First-principles data

Formula	Case	Theory	Remark	Segregation energy referenced to the solute's lowest-energy site in bulk Mo (negative values favor segregation) [eV]
Si diffusion along the Σ = 5 symmetrical [001] tilt boundary on the (210) plane in body-centred cubic Mo	-	r2SCAN meta-GGA	this method missed its lab check	-1.40
N diffusion along the coincidence interface of Mo(110) with N-terminated wurtzite AlN(000-1)	matched at 6:5 surface cells, rotated by 19.5°, AlN strained by 1.4% and -0.6%	RPBE	the same calculation in r2SCAN missed its lab check; an idealized interface	-1.48
Ta diffusion along the Mo(110)/β-Si₃N₄(0001) coincidence interface	matched at 15:2 surface cells, rotated by 19.5°, Si3N4 strained by 3.6% and 1.5%	RPBE	the same calculation in r2SCAN missed its lab check; an idealized interface	-0.36